Computed values

compound, symmetry, system, functional, remark, "equilibrium log₁₀[c_pair/(c_1 c_2)] in dilute solution at 100 °C (c_1 and c_2 for unpaired atoms, all concentrations per host atom)", "equilibrium log₁₀[c_pair/(c_1 c_2)] in dilute solution at 400 °C (c_1 and c_2 for unpaired atoms, all concentrations per host atom)"
Mo, Im-3m, "Ta-C pair (Ta on Mo's site and interstitial C), 108-site supercell", DFT-r2SCAN, "not checked against measurements; only an order of magnitude, with no vibrational entropy", 2.8, 1.9
Ru, P63/mmc, "Mo-O pair (Mo on Ru's site and interstitial O), 96-site supercell", DFT-r2SCAN, "not checked against measurements; only an order of magnitude, with no vibrational entropy", 7.2, 4.2
NiSi, Pnma, "Pt-N pair (Pt on Ni's site and N off-centre on a vacant Ni site), MnP type structure, 96-site supercell", PBEsol on rescaled r2SCAN geometries, "not checked against measurements; may include binding to the vacancy beside N; only an order of magnitude, with no vibrational entropy", 4.7, 2.8